DFT results

DFT (PBEsol) gives RbNaO2 (Pmmn) a heat of formation of -1.0 eV per atom.
MACE-MPA-0 (machine-learned potential) predicts that AgCu2Sn (P21/m) has a heat of formation of 0.0 eV per atom.